DFT results

WMn3B4 (Pm, monoclinic) was studied in r2SCAN meta-GGA, where its net magnetic moment equals 0.9 μB per atom.

Within r2SCAN+rVV10, MgZr4Ni4Cu2Pb4Sn (I-4, tetragonal) is found to have a net magnetic moment of 0.0 μB per atom.

KCr3Ir2S8 (C2/m, monoclinic) was studied in r2SCAN meta-GGA (remark: the magnetic order is undecided), where its net magnetic moment equals 0.2 μB per atom.

Within r2SCAN meta-GGA, BaLuHO2 (P4/mmm) is found to have a net magnetic moment of 0.0 μB per atom.